Simulation summary

HSE06 predicts that oxygen vacancy (V_O) in amorphous indium gallium oxide with In:Ga = 1:2 (site average, E$_F$ at the conduction-band edge, referenced to ½O$_2$) (remark: a learned potential made the glass; not checked against measurements) has a ΔE$_f$ (charge +2) of 3.79 eV. r2SCAN predicts that a Ga atom (bonded to 5 O; 3.83 Å from the defect) at an O vacancy holding two H (charge 0; as two H on metals; the missing O was bonded to 1 In, 1 Ga and 2 Zn; nearest metals In at 1.9 Å, Ga at 2.0 Å, Zn at 2.1 Å, Zn at 2.2 Å and Zn at 3.6 Å) in amorphous indium gallium zinc oxide with an atomic ratio of In:Ga:Zn = 2:1:1 (remark: not checked against measurements; a learned potential made the glass; with the core hole its sign may differ) has a Ga 1s XPS binding energy shift (initial-state approximation) referenced to the mean of all Ga sites in the defect-free film of -0.04 eV and an initial-state ΔBE(Ga 1s) vs. the same atom without the defect of 0.04 eV. r2SCAN predicts that an O atom (bonded to 2 In and 1 Zn; to 2 In and 2 Zn without the defect; 3.88 Å from the defect) at interstitial H (charge -1; as a hydroxyl; nearest metals Ga at 2.4 Å, Zn at 2.5 Å, Zn at 2.5 Å, In at 2.5 Å and Zn at 2.6 Å) in amorphous In-Ga-Zn oxide (In:Ga:Zn = 2:1:3) (remark: not checked against measurements; a learned potential made the glass; it may ionize in a larger cell; metals trap two of the electrons, and in HSE06 such forms are almost never as stable as charge +1; includes a lasting rearrangement of the glass; without the cell's charged background, about 0.2 eV higher per unit of positive charge; with the core hole its sign may differ) has an O 1s XPS binding energy shift (initial-state approximation) referenced to the mean of all O sites in the defect-free film of -0.13 eV and an initial-state ΔBE(O 1s) vs. the same atom without the defect of -0.21 eV. PW6B95-D3(BJ)//ωB97X-D3(BJ) predicts that the pre-reaction complex of the gas-phase silylation IrCl3 + SiH4 → Ir(SiH3)Cl2 + HCl (spin multiplicity 3) (remark: not checked against measurements; a run didn't converge; strong spin-orbit coupling is left out) has an enthalpy change from the free reactants at 298 K of -104.8 kJ/mol.